Computed values

formula & theory & remark & d$_{min}$(adatom–Al) at the saddle point of the lowest-energy hopping path [Å] & height h at the TS of the most favorable hop, above the top atom of the clean surface [Å] & absolute value of the Hirshfeld-projected spin moment on the adatom, easiest-hop TS [Bohr magnetons] \\
\hline
single Al adatom on Al(111) with 25% of the surface-layer atoms replaced by Ti & r²SCAN+rVV10 & the added element's arrangement is assumed & 2.62 & 1.92 & 0.00 \\